DFT results

TiC in Fm$\bar{3}$m, cubic, point defect $\mathrm{V_{C}}$[0], removed C referred to the pure element by RPBE on rescaled r²SCAN geometries (remark: not checked against measurements) -> defect formation enthalpy ΔH$_{f}$ 0.52 eV
NbN in P$\bar{6}$m2, hexagonal, point defect $\mathrm{V_{Nb}}$[0], removed Nb referred to the pure element by r²SCAN+rVV10 on rescaled r²SCAN geometries (remark: not checked against measurements) -> defect formation enthalpy ΔH$_{f}$ 3.89 eV
Ta$_{2}$C in P$\bar{3}$m1, trigonal, point defect $\mathrm{V_{Ta}}$[0], removed Ta referred to the pure element by RPBE on rescaled r²SCAN geometries (remark: not checked against measurements) -> defect formation enthalpy ΔH$_{f}$ 5.14 eV
Ta$_{2}$N in P$\bar{3}$1m, trigonal, point defect $\mathrm{V_{N}}$[0], the lowest of the inequivalent N sites, removed N referred to the pure element by r2SCAN meta-GGA (remark: not checked against measurements) -> defect formation enthalpy ΔH$_{f}$ 3.34 eV
HfN in Fm$\bar{3}$m, cubic, point defect $\mathrm{V_{N}}$[0], removed N referred to the pure element by r²SCAN+rVV10 on rescaled r²SCAN geometries (remark: not checked against measurements) -> defect formation enthalpy ΔH$_{f}$ 3.51 eV
Ti2CN in I41/amd, neutral N vacancy, removed N referred to the pure element by RPBE on rescaled r²SCAN geometries (remark: not checked against measurements) -> defect formation enthalpy ΔH$_{f}$ 2.01 eV
TaN in P-6m2, neutral N vacancy, removed N referred to the pure element by RPBE on rescaled r²SCAN geometries (remark: not checked against measurements) -> defect formation enthalpy ΔH$_{f}$ 4.19 eV
W in Pm$\bar{3}$n, cubic, point defect $\mathrm{V_{W}}$[0], the lowest of the inequivalent W sites by r²SCAN+rVV10 on rescaled r²SCAN geometries (remark: not checked against measurements) -> defect formation enthalpy ΔH$_{f}$ 3.92 eV; vs experiment: W (Im-3m): vacancy formation energy = 4 eV (positron annihilation)
Ti2AlN in P63/mmc, neutral N vacancy, removed N referred to the pure element by PBEsol on rescaled r²SCAN geometries (remark: not checked against measurements) -> defect formation enthalpy ΔH$_{f}$ 5.06 eV